DFT results

Within DFT-PBEsol, orthorhombic Ni2CuAl (Pmm2, #25) is found to have a cell length a of 2.605 Å, a cell length b of 3.459 Å, a c of 5.026 Å, a density of 7.623 g/cc, a mean nearest-neighbour distance of 2.470 Å and a mean separation ⟨d⟩ between nickel and its 12 closest neighbors of 2.516 Å.

A neutral Ga vacancy (V_Ga) (site 1 of 3) in monoclinic ordered Ga0.75Al0.25As (Cm, #8) (32-atom cell, from the pure elements) was studied in r2SCAN+D3(BJ) (remark: doubtful: it includes the strain energy of another functional's geometry), where its E_form equals 4.0 eV.

Ga substituting for Ge (next to 1 Mo, 5 Si and 4 W) in W2MoGe2Si4 (Cm) (1 in 6) was studied in DFT-PBE, where its substitution energy E_sub equals -0.1 eV.

MoP2 (C2/m) was studied in DFT-PBEsol, where its cell volume per atom equals 14 Å^3/atom.

KLiZnS2 (I-4m2) was studied in PBEsol+D3(BJ) (remark: doubtful: it includes the strain energy of another functional's geometry), where its formation energy equals -1.3 eV/atom.

Within DFT-r2SCAN, the (010) face of monoclinic TaNb2N3 (Cm, #8) (7.3 Å film) (remark: doubtful: it includes the strain energy of another functional's geometry) is found to have a surface formation energy of 3.3 J/m².

The (11-20) face of ilmenite NaBiO3 (5.6 Å film) was studied in DFT-HSE06, where its conduction band minimum below the vacuum level equals 5.3 eV.

Within DFT-PBE, a neutral F vacancy in CaMgRb2F6 (Fm-3m) (30-atom cell) is found to have a calculated largest energy gap near the Fermi level of 4.949 eV and a calculated electronic gap between occupied and empty levels of 0.337 eV.

P substituting for Si (P_Si) (site 2 of 2) in trigonal ordered Sn0.125Ge0.625Si0.25 (P3m1, #156) (1 in 8) was studied in DFT-PBEsol, where its DOS near EF (about ±0.4 eV) equals 0.149 states/eV per atom.

Heusler ScCu2In (Fm-3m) was studied in DFT-PBEsol, where its formation energy equals -0.4 eV/atom.

Within DFT (LDA), a 2D slab of monoclinic TiMo2VTe8 (Pm, #6) (2 layers) is found to have a DOS near EF (about ±0.2 eV) of 0.530 states/eV per atom.

Within PET-OMAD-S (machine-learned potential), LaPd2Sb2 (P4/nmm) is found to have a cell volume per atom of 22 Å^3/atom.